Calculated properties

Formula, Case, Method, Remark, ¹⁷O quadrupole coupling constant (C_Q) [MHz]
amorphous In-Zn-O with In:Zn = 1:1, "O atom (bonded to 2 In and 1 Zn; 1.81 Å from the defect) at interstitial H (charge +1; as a hydroxyl; nearest metals In at 2.6 Å, In at 2.7 Å, In at 2.8 Å, Zn at 3.0 Å and In at 3.1 Å)", LAK on r2SCAN geometries, such values missed their lab check; a learned potential made the glass, 3.64
amorphous In-Ga-Zn oxide (In:Ga:Zn = 1:1:2), "O atom (bonded to 1 In, 1 Ga and 2 Zn; 2.67 Å from the defect) at interstitial H (charge -1; as H on metal; nearest metals Zn at 1.6 Å, Zn at 1.9 Å, Ga at 2.5 Å, Zn at 2.6 Å and Ga at 3.0 Å)", HSE06 on r2SCAN geometries, "such values missed their lab check; a learned potential made the glass; usually not the lowest form at this charge; the sign means little, as η is near 1", -3.44